Computed values

We ran PBEsol on rhombohedral Ti₂Pt₂GeSi in R3m and found that its min. optical phonon freq. at Γ (imag. as negative) is 89.61 cm^-1.
When trigonal CaZn₂AsSb in P3m1 is calculated with MACE-MPA-0 (machine-learned potential), the min. optical phonon freq. at Γ (imag. as negative) is 54.44 cm^-1.
We ran PBEsol on orthorhombic GaAl₂AsSb₂ in Imm2 and found that its min. optical phonon freq. at Γ (imag. as negative) is 60.46 cm^-1.
We ran MACE-MPA-0 (machine-learned potential) on trigonal ScCu₂InO₄ (scandium copper indium oxide) in P-3m1 and found that its min. optical phonon freq. at Γ (imag. as negative) is 36.12 cm^-1.
When monoclinic TaVH (tantalum vanadium hydride) in Cm is calculated with PBEsol, the min. optical phonon freq. at Γ (imag. as negative) is 185.3 cm^-1.
When tetragonal Co-Pd-Ni compound CoPdNi in I4mm is calculated with PBEsol, the min. optical phonon freq. at Γ (imag. as negative) is 148.0 cm^-1.
We ran SevenNet-l3i5 (machine-learned potential) on BaCa2F6 in P-3m1 and found that its min. optical phonon freq. at Γ (imag. as negative) is 77.81 cm^-1.
We ran PBEsol on hexagonal Ni₂AsBi in P-6m2 and found that its min. optical phonon freq. at Γ (imag. as negative) is 118.3 cm^-1.
When orthorhombic Mn-Co-Pd-Ni compound MnCoPdNi in Pmm2 is calculated with MACE-MPA-0 (machine-learned potential), the min. optical phonon freq. at Γ (imag. as negative) is 124.1 cm^-1.
We ran PET-OMAD-S+D3(BJ) (machine-learned potential) on monoclinic ZrTiN₂Cl₂ in P2/m and found that its min. optical phonon freq. at Γ (imag. as negative) is 97.67 cm^-1.
We ran PET-OMat-S (machine-learned potential) on monoclinic Sn₂Si₃CGe₄ in Cm and found that its min. optical phonon freq. at Γ (imag. as negative) is 48.87 cm^-1.
When orthorhombic RePtS₂Te₂ in Imm2 is calculated with PET-MAD-S 1.6 (machine-learned potential), the min. optical phonon freq. at Γ (imag. as negative) is 45.56 cm^-1.
When rhombohedral MoSiC₂ in R3m is calculated with PBE, the min. optical phonon freq. at Γ (imag. as negative) is 139.0 cm^-1.
We ran PBEsol on rhombohedral Ga₄C₃ (gallium carbide) in R-3m and found that its min. optical phonon freq. at Γ (imag. as negative) is 96.00 cm^-1.
We ran PET-OMAD-S (machine-learned potential) on Zr5CN4 in C2/m and found that its min. optical phonon freq. at Γ (imag. as negative) is 147.3 cm^-1.
When FeNi2 in I4/mmm is calculated with MEAM (force field), the min. optical phonon freq. at Γ (imag. as negative) is 121.6 cm^-1.
When a nanosheet of graphite (C) in P6₃/mmc (2L) is calculated with r2SCAN+rVV10, the min. optical phonon freq. at Γ (imag. as negative) is 32.16 cm^-1.
We ran PBEsol on monoclinic Ru-Rh compound Ru₅Rh₂ in C2/m and found that its min. optical phonon freq. at Γ (imag. as negative) is 137.9 cm^-1.
We ran LDA on monoclinic TiMoS₄ (titanium molybdenum sulfide) in Cm and found that its min. optical phonon freq. at Γ (imag. as negative) is 146.0 cm^-1.
We ran EAM (force field) on orthorhombic Fe-Co compound Fe₃Co₂ in Fmmm and found that its min. optical phonon freq. at Γ (imag. as negative) is 53.01 cm^-1.
We ran PET-MAD-S 1.6 (machine-learned potential) on Ge3Si2C in Imm2 and found that its min. optical phonon freq. at Γ (imag. as negative) is 116.4 cm^-1.
When trigonal HfWVC₃ (hafnium tungsten vanadium carbide) in P3m1 is calculated with PET-OMAD-S (machine-learned potential), the min. optical phonon freq. at Γ (imag. as negative) is 101.1 cm^-1.
When monoclinic HfTiMo₂Si₄ (hafnium titanium molybdenum silicide) in C2/m is calculated with PET-OMat-S (machine-learned potential), the min. optical phonon freq. at Γ (imag. as negative) is 37.80 cm^-1.
We ran PBE on orthorhombic Hg₂ZnTe₃ (mercury zinc telluride) in Imm2 and found that its min. optical phonon freq. at Γ (imag. as negative) is 24.10 cm^-1.